First-principles data

Crystal & System & Theory & Shortest adsorbate–surface F–W distance (F of the adsorbate, W of the surface) [Å] & Mo height of the precursor above the pristine layer's top heavy atom [Å] & net Bader charge of the adsorbed molecule [e] \\
\hline
bare tungsten(110) & MoF6 adsorbed on a full inhibitor layer of aniline (bound by aniline → C6H6N* + ½ H2; 2.7 per nm²), less one molecule per cell,, in-plane cell area 1.48 nm² & r2SCAN+rVV10 & 2.03 & 0.3 & -2.03 \\